First-principles data

La₂PdPt (space group P2₁/m, monoclinic); DFT (r2SCAN); electric field gradient V_zz at Pd 5.53 ×10²¹ V/m²; Pd quadrupolar asymmetry parameter η_Q 0.52; magnitude of the Pd quadrupole coupling constant 88.2 MHz; highest ν_NQR(Pd) 25.3 MHz
SrNp₂F₁₁ (space group Ibam, orthorhombic); r2SCAN+U; electric field gradient V_zz at Sr 3.19 ×10²¹ V/m²; Sr quadrupolar asymmetry parameter η_Q 0.44; magnitude of the Sr quadrupole coupling constant 23.6 MHz; highest ν_NQR(Sr) 3.86 MHz